First-principles data

Q: What does DFT (PBEsol) give for a neutral Li interstitial in Ge5Si7 in P2 (48-atom cell)?
A: The calculated widest DOS gap near the Fermi level E$_{F}$ is 0.375 eV and the calculated HOMO-LUMO gap is 0.000 eV.